Computed values

crystal, symmetry, theory, compression modulus [GPa]
PdGeTe, #198, DFT-r2SCAN, 96
Sc3GaS6 (scandium gallium sulfide), #36, DFT-r2SCAN, 76
CrMoTe4, P1, r2SCAN+rVV10, 32
Mg4Pd2PtAg, R-3m, DFT-r2SCAN, 100
Sc2Ni3Si, R-3m, DFT-r2SCAN, 157
intermetallic CaAg4Al2, #139, DFT-r2SCAN, 87
KMgCl3 (potassium magnesium chloride), #221, DFT-r2SCAN, 36
intermetallic ZrPdCu, #107, DFT-r2SCAN, 153
HfMoO4 (hafnium molybdenum oxide), #141, r2SCAN+U, 278
intermetallic Sc4In5, #139, DFT-r2SCAN, 67
Ta2MoSe6 (tantalum molybdenum selenide), #12, r2SCAN+rVV10, 42
intermetallic Ca2LaZn2In2, #166, DFT-r2SCAN, 36
RbAlP2S7, #5, r2SCAN+rVV10, 25
intermetallic Ba2AgZn4Al3, #115, DFT-r2SCAN, 52
intermetallic Nb6IrAl, #200, DFT-r2SCAN, 200
La2NiPtN, P21/m, DFT-r2SCAN, 100
intermetallic Ca2La3Sn3, #193, DFT-r2SCAN, 45
Rb5AuO2Te, P4/mmm, r2SCAN+rVV10, 24
intermetallic Fe5Co2, #139, DFT-r2SCAN, 195
In2Ga4O9, P-3c1, DFT-r2SCAN, 211
Ca2ZrPt7P3 (calcium zirconium platinum phosphide), #119, DFT-r2SCAN, 163
YPtCuSi2 (yttrium platinum copper silicide), #119, DFT-r2SCAN, 145
intermetallic V5Al2, #12, DFT-r2SCAN, 133
SrCa2Sc6O12 (strontium calcium scandium oxide), #147, DFT-r2SCAN, 159
RhAsP, P21/c, DFT-r2SCAN, 162
CrB-type HfNi, -, DFT-r2SCAN, 162
intermetallic Mg4RhPtIn2, #187, DFT-r2SCAN, 86
intermetallic Ta2V3Mo3, #71, DFT-r2SCAN, 219
intermetallic Zr6Ru7Ga16, #225, DFT-r2SCAN, 150
Ba2Pd5P, I4mm, DFT-r2SCAN, 84
Nb2NiZn3, P63/mmc, DFT-r2SCAN, 168
AgScCr2O7 (silver scandium chromium oxide), #5, r2SCAN+U, 97